Calculated properties

compound  symmetry  system  theory  remark  result
Mn₂CoO₆  -  atomically thin sheet  DFT (PBEsol)  doubtful: the moment doesn't fit the electron count, so bands are partly filled on this k-mesh  DOS near EF (about ±0.4 eV) 0.552 states/eV per atom; spin polarisation of the electronic states near the Fermi level -11.59 %; maximum spin magnetic moment on a single atom 2.507 μB
Hf₃B₂Bi  P6₃/mmc, no. 194  -  WC  doubtful  DOS near EF (about ±0.4 eV) 0.414 states/eV per atom
TaVW₄Mo₂  P-4m2, no. 115  niobium substitutional on tantalum, 1/4 substitution  HSE06 hybrid DFT  -  DOS near EF (about ±0.4 eV) 0.363 states/eV per atom
La₂Cu₃AuAs₄  P-4m2, no. 115  -  HSE06 hybrid DFT  doubtful  DOS near EF (about ±0.4 eV) 0.133 states/eV per atom
Zr₂In₉  P-3, no. 147  neutral indium-site vacancy (10-fold site), 33-atom simulation cell  HSE06 hybrid DFT  -  DOS near EF (about ±0.4 eV) 0.342 states/eV per atom
La₃NiAl₅  P31m, no. 157  -  r2SCAN meta-GGA  -  DOS near EF (about ±0.4 eV) 0.608 states/eV per atom
Mn₃Fe₄Pd₃Ni₄  P4mm, no. 99  -  DFT (PBEsol)  -  DOS near EF (about ±0.4 eV) 0.940 states/eV per atom; spin polarisation of the electronic states near the Fermi level -38.80 %; polycrystalline shear modulus in the Voigt-Reuss-Hill approximation 76.59 GPa; isotropic Young's modulus in the Voigt–Reuss–Hill (VRH) scheme 200.9 GPa; elastic stiffness c11 294.3 GPa; elastic stiffness c12 60.33 GPa
Sr5Cu3  Fmmm  neutral Cu vacancy (9-fold site), 32-atom cell  DFT (PBEsol)  doubtful: it relaxed to a cell whose proportions differ from the given one's by over 8%  DOS near EF (about ±0.4 eV) 0.738 states/eV per atom